Simulation summary

amorphous Ga-Zn-O with Ga:Zn = 1:5, O atom (bonded to 4 Zn at 1.98 to 2.05 Å), quenched sample no. 6, free of defects / HSE06 on r²SCAN geometries (remark: such values missed their lab check; a learned potential made the glass) / oxygen-17 quadrupolar coupling C_Q 1.87 MHz
amorphous In-Zn-O with In:Zn = 1:2, O atom (neighbours Zn at 2.00 Å (which has 4 O), In at 2.12 Å (5 O), In at 2.17 Å (5 O), In at 2.42 Å (6 O); 2.68 Å from the defect) at an O vacancy (charge +2; the missing O was bonded to 2 In and 2 Zn; nearest metals Zn at 2.2 Å, Zn at 2.7 Å, In at 2.8 Å, In at 3.0 Å and Zn at 3.1 Å) / HSE06 on r²SCAN geometries (remark: such values missed their lab check; a learned potential made the glass; the sign means little, as η is near 1) / oxygen-17 quadrupolar coupling C_Q 2.80 MHz / asymmetry parameter η of the electric field gradient tensor 0.88
a-InGaZnO$_{4}$ (low density, 4.75 g/cc), O atom (bonded to 2 In and 1 Zn; 3.96 Å from the defect) at an O vacancy holding one H (charge -1; as H on metal; the missing O was bonded to 2 In, 1 Ga and 1 Zn; nearest metals In at 1.7 Å, Ga at 2.0 Å, In at 2.4 Å, Zn at 2.7 Å and Zn at 3.4 Å) / r2SCAN (remark: such values missed their lab check; a learned potential made the glass; it may ionize in a larger cell; metals trap two of the electrons, and in HSE06 such forms are almost never as stable as charge +1) / oxygen-17 quadrupolar coupling C_Q 4.80 MHz / asymmetry parameter η of the electric field gradient tensor 0.68
amorphous Ga-Zn-O with Ga:Zn = 1:1, O atom (bonded to 2 Ga and 1 Zn at 1.81 to 1.89 Å), quenched sample no. 8, free of defects / HSE06 on r²SCAN geometries (remark: such values missed their lab check; a learned potential made the glass) / oxygen-17 quadrupolar coupling C_Q 5.63 MHz
amorphous In-Ga-O with In:Ga = 1:5, O atom (bonded to 3 Ga; 2.73 Å from the defect) at an O vacancy holding two H (charge 0; as two H on metals; the missing O was bonded to 3 Ga; nearest metals Ga at 2.0 Å, Ga at 2.1 Å, Ga at 2.5 Å, Ga at 3.4 Å and In at 3.5 Å) / LAK on r²SCAN geometries (remark: such values missed their lab check; a learned potential made the glass) / oxygen-17 quadrupolar coupling C_Q 4.88 MHz
amorphous In-Ga oxide (In:Ga = 1:2), O atom (bonded to 1 In and 2 Ga; 2.94 Å from the defect) at interstitial H (charge +1; as a hydroxyl; nearest metals In at 2.5 Å, In at 2.5 Å, In at 2.7 Å, Ga at 2.7 Å and Ga at 2.7 Å) / LAK on r²SCAN geometries (remark: such values missed their lab check; a learned potential made the glass) / oxygen-17 quadrupolar coupling C_Q 5.02 MHz
amorphous Ga-Zn-O with Ga:Zn = 5:1, O atom (neighbours Ga at 1.86 Å (which has 4 O), Ga at 1.89 Å (4 O), Zn at 1.99 Å (4 O); 2.47 Å from the defect) at an O vacancy (charge +2; the missing O was bonded to 2 Ga and 1 Zn; nearest metals Zn at 2.1 Å, Ga at 2.4 Å, Ga at 2.6 Å, Ga at 2.9 Å and Ga at 3.2 Å) / r2SCAN (remark: such values missed their lab check; a learned potential made the glass) / oxygen-17 quadrupolar coupling C_Q 5.40 MHz / asymmetry parameter η of the electric field gradient tensor 0.47
amorphous In-Ga-Zn-O (In:Ga:Zn = 2:3:1), O atom (bonded to 2 In and 1 Ga; 3.35 Å from the defect) at an O vacancy (charge +2; the missing O was bonded to 1 In and 2 Ga; nearest metals Ga at 1.9 Å, Ga at 2.3 Å, In at 2.5 Å, In at 3.0 Å and Ga at 3.2 Å) / r2SCAN (remark: such values missed their lab check; a learned potential made the glass) / oxygen-17 quadrupolar coupling C_Q 4.05 MHz / asymmetry parameter η of the electric field gradient tensor 0.05
amorphous Ga-Zn-O with Ga:Zn = 2:1, O atom (bonded to 2 Ga and 1 Zn; 2.82 Å from the defect) at an O vacancy (charge 0; the missing O was bonded to 2 Ga and 1 Zn; nearest metals Ga at 1.4 Å, Ga at 1.5 Å, Zn at 2.1 Å, Zn at 3.1 Å and Ga at 3.1 Å) / HSE06 on r²SCAN geometries (remark: such values missed their lab check; a learned potential made the glass) / oxygen-17 quadrupolar coupling C_Q 6.30 MHz
amorphous In-Ga-Zn oxide (In:Ga:Zn = 10:1:1), O atom (bonded to 4 In; 3.33 Å from the defect) at an O vacancy holding two H (charge +2; as one H on metal and a hydroxyl; the missing O was bonded to 3 In and 1 Ga; nearest metals Ga at 1.8 Å, In at 2.2 Å, In at 2.5 Å, In at 2.8 Å and In at 3.6 Å) / r2SCAN (remark: such values missed their lab check; a learned potential made the glass; includes a lasting rearrangement of the glass; the sign means little, as η is near 1) / oxygen-17 quadrupolar coupling C_Q 1.49 MHz / asymmetry parameter η of the electric field gradient tensor 0.98
amorphous In-Ga-Zn-O (In:Ga:Zn = 4:1:1), O atom (bonded to 4 In; 2.74 Å from the defect) at an O vacancy with one H 4.1 Å away (charge -1; as H on metal; the missing O was bonded to 3 In and 1 Ga; the metals nearest to the vacant site are In at 1.6 Å, In at 1.7 Å, In at 2.5 Å, In at 3.3 Å and In at 3.4 Å) / LAK on r²SCAN geometries (remark: such values missed their lab check; a learned potential made the glass; it may ionize in a larger cell; metals trap two of the electrons, and in HSE06 such forms are almost never as stable as charge +1) / oxygen-17 quadrupolar coupling C_Q -2.71 MHz
amorphous In-Zn-O with In:Zn = 1:1, O atom (bonded to 2 In and 2 Zn; 3.10 Å from the defect) at an O vacancy holding one H (charge +1; as H on metal; the missing O was bonded to 2 In and 2 Zn; nearest metals Zn at 1.9 Å, In at 2.1 Å, In at 2.2 Å, Zn at 2.3 Å and Zn at 3.0 Å) / r2SCAN (remark: such values missed their lab check; a learned potential made the glass) / oxygen-17 quadrupolar coupling C_Q 1.79 MHz / asymmetry parameter η of the electric field gradient tensor 0.74
amorphous In-Ga-O with In:Ga = 2:1, O atom (bonded to 3 In and 1 Ga; 2.79 Å from the defect) at interstitial H (charge -1; as H on metal; nearest metals In at 1.8 Å, Ga at 2.5 Å, Ga at 2.8 Å, Ga at 2.9 Å and Ga at 3.0 Å) / r2SCAN (remark: such values missed their lab check; a learned potential made the glass; usually not the lowest form at this charge; includes a lasting rearrangement of the glass; the sign means little, as η is near 1) / oxygen-17 quadrupolar coupling C_Q -2.57 MHz / asymmetry parameter η of the electric field gradient tensor 0.92
amorphous Ga-Zn-O with Ga:Zn = 1:2, O atom (bonded to 1 Ga and 3 Zn; 3.68 Å from the defect) at interstitial H (charge -1; as a hydroxyl; nearest metals Zn at 2.3 Å, Zn at 2.4 Å, Zn at 2.6 Å, Zn at 2.7 Å and Ga at 3.0 Å) / LAK on r²SCAN geometries (remark: such values missed their lab check; a learned potential made the glass; metals trap two of the electrons, and in HSE06 such forms are almost never as stable as charge +1; includes a lasting rearrangement of the glass) / oxygen-17 quadrupolar coupling C_Q -3.05 MHz
amorphous In-Ga-Zn oxide (In:Ga:Zn = 1:2:1), O atom (bonded to 2 In, 1 Ga and 1 Zn; 2.54 Å from the defect) at interstitial H (charge +1; as a hydroxyl; nearest metals Zn at 2.4 Å, Ga at 2.5 Å, In at 2.7 Å, Zn at 2.8 Å and Zn at 2.9 Å) / r2SCAN (remark: such values missed their lab check; a learned potential made the glass) / oxygen-17 quadrupolar coupling C_Q 4.13 MHz / asymmetry parameter η of the electric field gradient tensor 0.48
amorphous In-Ga-Zn-O (In:Ga:Zn = 5:1:6), O atom (bonded to 2 In and 1 Zn; to 3 In and 1 Zn without the defect; 3.24 Å from the defect) at an O vacancy (charge 0; the missing O was bonded to 3 In; nearest metals In at 1.5 Å, In at 2.2 Å, In at 2.6 Å, In at 3.5 Å and Zn at 3.5 Å) / r2SCAN (remark: such values missed their lab check; a learned potential made the glass; includes a lasting rearrangement of the glass) / oxygen-17 quadrupolar coupling C_Q 1.97 MHz / asymmetry parameter η of the electric field gradient tensor 0.39
amorphous In-Ga-Zn-O (In:Ga:Zn = 1:4:1), O atom (bonded to 2 Ga and 1 Zn; 3.65 Å from the defect) at an O vacancy holding one H (charge -1; as H on metal; the missing O was bonded to 3 Ga; nearest metals Ga at 1.5 Å, Ga at 2.1 Å, Ga at 2.4 Å, Ga at 3.7 Å and Ga at 3.8 Å) / r2SCAN (remark: such values missed their lab check; a learned potential made the glass; metals trap two of the electrons, and in HSE06 such forms are almost never as stable as charge +1) / oxygen-17 quadrupolar coupling C_Q 4.51 MHz / asymmetry parameter η of the electric field gradient tensor 0.28
amorphous In-Ga-Zn-O (In:Ga:Zn = 1:1:2), O atom (bonded to 2 Ga and 1 Zn; 3.81 Å from the defect) at an O vacancy holding one H (charge +1; as H on metal; the missing O was bonded to 1 In and 2 Zn; nearest metals Zn at 1.9 Å, Zn at 1.9 Å, In at 2.8 Å, Ga at 3.2 Å and Ga at 3.4 Å) / r2SCAN (remark: such values missed their lab check; a learned potential made the glass) / oxygen-17 quadrupolar coupling C_Q 5.55 MHz / asymmetry parameter η of the electric field gradient tensor 0.78
amorphous In-Ga-O with In:Ga = 3:1, O atom (bonded to 3 In; to 4 In without the defect; 1.60 Å from the defect) at interstitial H (charge +1; as a hydroxyl; nearest metals In at 2.6 Å, In at 2.6 Å, In at 2.6 Å, In at 2.8 Å and In at 3.2 Å) / LAK on r²SCAN geometries (remark: such values missed their lab check; a learned potential made the glass; includes a lasting rearrangement of the glass) / oxygen-17 quadrupolar coupling C_Q -1.59 MHz
amorphous In-Ga-Zn-O (In:Ga:Zn = 3:1:1), O atom (bonded to 2 In and 1 Zn; 3.28 Å from the defect) at an O vacancy holding one H (charge +1; as H on metal; the missing O was bonded to 2 In and 2 Zn; nearest metals Zn at 1.9 Å, Zn at 1.9 Å, In at 2.1 Å, In at 2.5 Å and Zn at 3.7 Å) / LAK on r²SCAN geometries (remark: such values missed their lab check; a learned potential made the glass) / oxygen-17 quadrupolar coupling C_Q 3.25 MHz
amorphous In-Ga-O with In:Ga = 1:1, O atom (bonded to 3 In at 2.07 to 2.29 Å), quenched sample no. 5, free of defects / HSE06 on r²SCAN geometries (remark: such values missed their lab check; a learned potential made the glass) / oxygen-17 quadrupolar coupling C_Q 4.02 MHz
amorphous In2O3, O atom (bonded to 3 In; 3.60 Å from the defect) at an O vacancy holding one H (charge +1; as H on metal; the missing O was bonded to 4 In; nearest metals In at 2.2 Å, In at 2.3 Å, In at 2.3 Å, In at 2.6 Å and In at 3.9 Å) / r2SCAN (remark: such values missed their lab check; a learned potential made the glass) / oxygen-17 quadrupolar coupling C_Q 4.97 MHz / asymmetry parameter η of the electric field gradient tensor 0.33
amorphous In-Ga-Zn-O (In:Ga:Zn = 3:2:1), O atom (bonded to 2 In and 1 Ga; 3.56 Å from the defect) at interstitial H (charge -1; as a hydroxyl; nearest metals In at 2.6 Å, In at 2.6 Å, Ga at 2.7 Å, In at 2.7 Å and Ga at 3.0 Å) / LAK on r²SCAN geometries (remark: such values missed their lab check; a learned potential made the glass; it may ionize in a larger cell; metals trap two of the electrons, and in HSE06 such forms are almost never as stable as charge +1) / oxygen-17 quadrupolar coupling C_Q 4.36 MHz
amorphous In-Zn-O with In:Zn = 5:1, O atom (bonded to 3 In and 1 Zn at 2.11 to 2.19 Å), quenched sample no. 6, free of defects / HSE06 on r²SCAN geometries (remark: such values missed their lab check; a learned potential made the glass) / oxygen-17 quadrupolar coupling C_Q 1.56 MHz